When an Al atom (bonded to 3 N at 1.85 to 1.89 Å; 2.0 Å from the defect's centre; 5.8 Å into the Al0.25Ga0.75N from the interface at the metal face (0001) of Al0.25Ga0.75N) at an N vacancy (charge +1; 5.8 Å into the Al0.25Ga0.75N from the interface at the N face (000-1) of Al0.25Ga0.75N) in a stack of Si3N4 on the polar faces of Al0.25Ga0.75N is calculated with HSE06 ΔSCF (remark: atoms' shifts narrowly missed their lab check; one small model of the interface; the frozen core made Al's shifts 12% off in test molecules), the core-level Al 2p binding-energy shift (relative to the same atom without the defect) is 0.64 eV.
We ran HSE06 ΔSCF on an Al atom (bonded to 4 O at 1.75 to 1.82 Å; 1.3 Å from the defect's centre; 0.1 Å into the amorphous InGaZnO4 from the interface) at an O vacancy with added 2 Cl (charge 0; 0.9 Å into the amorphous InGaZnO4 from the interface) in a stack of amorphous InGaZnO4 capped with amorphous Al2O3 (remark: atoms' shifts narrowly missed their lab check; one small model of the interface; includes a wider rearrangement of the stack; the frozen core made Al's shifts 12% off in test molecules; the band offset between the layers probably has the wrong sign) and found that its core-level Al 2p binding-energy shift (relative to the mean line inside the amorphous Al2O3 without the defect) is -0.08 eV.
When an Al atom (bonded to 5 O at 1.76 to 2.22 Å; 2.4 Å from the defect's centre; 4.2 Å into the amorphous Al2O3 from the interface) at an O vacancy (charge +2; 3.0 Å into the amorphous Al2O3 from the interface) in a stack of amorphous Al2O3 capped with amorphous ZrO2 is calculated with r2SCAN ΔSCF on HSE06 geometries (remark: atoms' shifts narrowly missed their lab check; one small model of the interface; includes a wider rearrangement of the stack; the frozen core made Al's shifts 12% off in test molecules), the core-level Al 2p binding-energy shift (relative to the mean line inside the amorphous Al2O3 without the defect) is 0.61 eV.
We ran r2SCAN ΔSCF on HSE06 geometries on an Al atom (bonded to 4 O at 1.75 to 1.83 Å; 2.4 Å from the defect's centre; 2.3 Å into the amorphous Al2O3 from the interface) at an O vacancy with added 2 H (charge +2; 0.6 Å into the amorphous Al2O3 from the interface) in a stack of amorphous-Al2O3/β-Ga2O3(-201) stack (remark: atoms' shifts narrowly missed their lab check; one small model of the interface; the glass has partly ordered; atoms move off their sites; the frozen core made Al's shifts 12% off in test molecules) and found that its core-level Al 2p binding-energy shift (relative to the same atom without the defect) is 1.32 eV.
We ran HSE06 ΔSCF on r2SCAN geometries on Al on B's site next to B on N's site in h-BN (P63/mmc) (at the measured lattice, charge 0, atom: Al with 3 N at 1.80 to 2.08 Å and 1 B at 2.09 Å, part of the defect) (remark: such values missed their lab check, which had only other elements) and found that its core-level Al 2p binding-energy shift (relative to Al on B's site at charge 0) is 0.47 eV.
We ran HSE06 ΔSCF on r2SCAN geometries on the carbon-scandium pair (C_N–Sc_Al) in AlN (charge +3, atom: Al with 4 N at 1.81 to 2.34 Å and 1 C at 2.00 Å, 2.0 Å from the defect) (remark: such values missed their lab check, which had only other elements; an unsure alignment) and found that its core-level Al 2p binding-energy shift (relative to the perfect crystal) is 1.67 eV.